Computed values

- In5PAs4 [Cm], Ga substituting for In (site 2 of 5), 1 in 15: HSE06 theoretical largest Eg near the Fermi energy 0.617 eV, theoretical highest occupied to lowest unoccupied eigenvalue gap 0.617 eV
- CoReP [Pnma]: PBE mean density of states in a window of roughly ±0.4 eV centred on EF 0.815 states/eV per atom, G_VRH 105.2 GPa, Young's modulus (Voigt–Reuss–Hill average) 280.2 GPa, Poisson's ratio νH in the Hill approximation 0.331, longitudinal wave velocity of the polycrystalline aggregate 5.708 km/s, vt (polycrystal) 2.866 km/s
- AlGa3Te2SeS [P3m1]: LDA harmonic mean of the directional hole effective masses 0.309 m_0
- NbTaVC3 [Imm2]: PBE a 3.105 Å, length of lattice vector b 4.403 Å, length of lattice vector c 9.298 Å, theoretical density 9.426 g/cc, average nearest-neighbor distance 2.171 Å, shortest nearest-neighbor distance 2.155 Å
- WMoO4 [Cm], sheet, 1 layer: PBE+D3(BJ) electron affinity 5.37 eV
- Hf2ZrTiO8 [P-4m2], P substituting for O (next to 2 Hf and 1 Ti), 1 in 16: HSEsol theoretical largest Eg near the Fermi energy 0.338 eV, theoretical highest occupied to lowest unoccupied eigenvalue gap 0.000 eV
- ordered Cd0.5Zn0.5Cl2 [C2/m], atomically thin sheet, 1-layer: PBE+D3(BJ) energy of cleavage 0.20 J m-2
- ordered Al1.5Ga0.5O3 [Cm], N at the O position (NO) (site 3 of 6), substituted fraction x = 1/24: PBEsol net spin magnetization integrated over the cell 1 μB, maximum site-projected spin moment 0.452 μB